Calculated properties

r2SCAN predicts that In2Ga3P3Te3 [Pmm2] has a formation energy from the elements of -0.41 eV per atom.

r2SCAN predicts that SrCu2Sn [R-3m] has a density of states within about 0.2 eV of the Fermi energy of 0.272 states/eV per atom, a mean magnitude of the group velocity on the Fermi surface of 7.599 10⁵ m/s, a directionally averaged bare plasma frequency of 4.607 eV, a basal-plane Drude plasma energy ħω_p of 5.276 eV, a Drude plasma energy ħω_p along the c axis of 2.830 eV and a (ρλ)_avg over directions of 20.16 10⁻¹⁶ Ω m².

sX-LDA gives SrAgRhH6 [F-43m] (on the lattice of CaAgRhH6) a calculated min. direct gap of 4.375 eV.

PBEsol predicts that SrAgZn2In [Imm2] has a bulk modulus B of 57 GPa.